Calculated properties

crystal; system; functional; remark; ⁶⁷Zn quadrupolar coupling constant C_Q [MHz]
non-crystalline InGaZnO4; "Zn atom (bonded to 4 O; to 5 O without the defect; 2.38 Å from the defect) at an O vacancy with one H 3.5 Å away (charge -1; as H on metal; the missing O was bonded to 3 In and 1 Zn; the metals nearest to the vacant site are Zn at 1.5 Å, Zn at 1.7 Å, Zn at 1.8 Å, Zn at 2.4 Å and Zn at 3.2 Å)"; HSE06 on r2SCAN geometries; "such values missed their lab check; a learned potential made the glass; metals trap two of the electrons, and in HSE06 such forms are almost never as stable as charge +1; includes a lasting rearrangement of the glass"; 27.2